Simulation summary

SiMe3(NMe2) adsorbed on a free monolayer of MoS2, with one top S in 16 missing, coverage 0.72 per nm², intact
functional: r2SCAN+rVV10
shortest nonbonded H···S distance between adsorbate H and surface S: 2.85 Å
largest-magnitude change in Si-N bond length on adsorption (signed): 0.015 Å